Calculated properties

Within BEEF-vdW, Ca3AsBrCl2 in P4/mmm is found to have a lowest optical phonon at the zone centre (negative if imaginary) of 39.19 cm⁻¹.
FeCoNi5 in R3m was studied in PET-OMat-S (machine-learned potential), where its lowest optical phonon at the zone centre (negative if imaginary) equals 65.79 cm⁻¹.
MgY2SiO6 in R-3 was studied in DFT (PBEsol), where its lowest optical phonon at the zone centre (negative if imaginary) equals 85.62 cm⁻¹, its mean electronic relative permittivity equals 4.227, its long-wavelength refractive index (mean over directions) equals 2.056 and its birefringence (extraordinary less ordinary index) equals -0.043.
Within rev-vdW-DF2, WSnS4 in P-6m2 is found to have a lowest optical phonon at the zone centre (negative if imaginary) of 30.54 cm⁻¹.
Within Stillinger-Weber (force field), Zn3HgSSe3 in Pm is found to have a lowest optical phonon at the zone centre (negative if imaginary) of 62.84 cm⁻¹.
Sr4CaCu in P4/mmm was studied in PET-OMAD-S (machine-learned potential), where its lowest optical phonon at the zone centre (negative if imaginary) equals 36.78 cm⁻¹.
Within DFT (PBEsol), TiSiSe in P4/nmm is found to have a lowest optical phonon at the zone centre (negative if imaginary) of 137.7 cm⁻¹.
Within r2SCAN meta-GGA, Y3In2N5 in Immm is found to have a lowest optical phonon at the zone centre (negative if imaginary) of 86.04 cm⁻¹.
Within DFT-LDA, Sr2IrGe in R3m is found to have a lowest optical phonon at the zone centre (negative if imaginary) of 84.47 cm⁻¹.
Cd2Hg2S3Se in Pm was studied in DFT (PBEsol), where its lowest optical phonon at the zone centre (negative if imaginary) equals 24.08 cm⁻¹.
AsAl2CNO in R-3m was studied in MACE-MPA-0+D3(BJ) (machine-learned potential), where its lowest optical phonon at the zone centre (negative if imaginary) equals -74.08 cm⁻¹.
Y2PbC in P63/mmc was studied in SevenNet-l3i5 (machine-learned potential), where its lowest optical phonon at the zone centre (negative if imaginary) equals 42.02 cm⁻¹.
Within r2SCAN meta-GGA, Y2W in I4/mmm (at 8 GPa) is found to have a lowest optical phonon at the zone centre (negative if imaginary) of 116.2 cm⁻¹.
Within PET-OMat-S (machine-learned potential), Co7Al in Fm-3m is found to have a lowest optical phonon at the zone centre (negative if imaginary) of 92.29 cm⁻¹.
GaAlPAs in Pmm2 was studied in DFT (PBEsol), where its lowest optical phonon at the zone centre (negative if imaginary) equals 93.14 cm⁻¹, its mean electronic relative permittivity equals 10.44 and its long-wavelength refractive index (mean over directions) equals 3.231.
RuNiAl2 in P4/mmm was studied in SevenNet-0 (machine-learned potential), where its lowest optical phonon at the zone centre (negative if imaginary) equals 117.1 cm⁻¹.